According to PBEsol on HSE06 geometries, F replacing O adjacent to F replacing O (F_{O}–F_{O}) in baddeleyite-type hafnia (charge -1, spin 1/2, on the O site with 3 Hf at a mean 2.08 Å and the O site with 3 Hf at a mean 2.08 Å, about C1 symmetry, nucleus: Hf with 7 O at 2.07 to 2.24 Å, 3.34 Å from the atom with the most spin) (remark: hardly checked against measurements for such a metal; the orbital term is left out, and may be large; the isotropic part lacks core polarization) has an isotropic hyperfine coupling constant of ¹⁷⁷Hf of 19.6 MHz and a ¹⁷⁷Hf dipolar HFC A_dip (A∥ = A_iso + 2A_dip) of 1.91 MHz.
At the DD-PBE0 on HSE06 geometries level, the O vacancy adjacent to C replacing O (V_{O}–C_{O}) in monoclinic HZO [#7] (polar orthorhombic phase, Hf and Zr in alternate (001) planes, charge +1, spin 1/2, on the O site with 2 Hf and 2 Zr at a mean 2.19 Å and the O site with 2 Hf and 2 Zr at a mean 2.19 Å, about C1 symmetry, nucleus: Hf with 7 O at 2.03 to 2.26 Å, 4.45 Å from the atom with the most spin) (remark: this charge is never the stable one; the isotropic part lacks core polarization) shows an isotropic hyperfine coupling constant of ¹⁷⁷Hf of 17.4 MHz and a ¹⁷⁷Hf dipolar HFC A_dip (A∥ = A_iso + 2A_dip) of 1.42 MHz.